SnS-type SnTe monolayer, at +2% strain along the armchair axis with the other axis held, uniform polarization reversal at fixed lattice, at the transition state / r²SCAN+rVV10 (remark: not checked against measurements) / shortest Sn-Te distance (Sn with 5 neighbors): 2.89 Å / longest Sn-Te distance (Sn with 5 neighbors): 3.40 Å